Formula	Symmetry	System	Functional	Result
MgPd3P2	C2/m	-	r2SCAN meta-GGA	formation energy -0.54 eV per atom
trirutile Ta2VO6	-	-	r2SCAN+rVV10	formation energy -3.02 eV per atom
Al2GeTe	I-42d	-	r2SCAN meta-GGA	formation energy -0.27 eV per atom
SrCrF4	I4/mcm	-	DFT (HSE06)	band gap of the HSE06 run from which G0W0 starts 4.31 eV
MnGaAl2	I4/mmm	-	r2SCAN meta-GGA	formation energy -0.18 eV per atom
ScTiP	P4/nmm	-	r2SCAN meta-GGA	formation energy -1.24 eV per atom
PbAl2Sb2O7	R32	(0001) slab	r2SCAN meta-GGA	ionization energy 5.74 eV
Hf2MoIn	P4/mmm	-	r2SCAN meta-GGA	volume 20.0 Å³ per atom